DFT results

rev-vdW-DF2//r²SCAN+rVV10 run on (2,4-dimethylpentadienyl)(ethylcyclopentadienyl)ruthenium adsorbed on amorphous HfO2 with 6.7 OH per nm², coverage 0.84 per nm², intact (remark: not checked against measurements; one small patch, and a learned potential made the glass) finished: energy of adsorption, negative when adsorption is favorable = -1.15 eV